DD-r²SCANH run on ordered NaBa0.5Sr0.5Sb (P-4m2, No. 115) finished: calculated bandgap = 2.33 eV